{"formula": "Br₁₂Sc₂Sn₃", "sg": "No. 230", "xc": "r2SCAN+rVV10", "calculated density [g/cm³]": 4.68, "decomposition energy (negative if stable) [meV per atom]": 29, "cohesive energy per atom [eV/atom]": 3.48}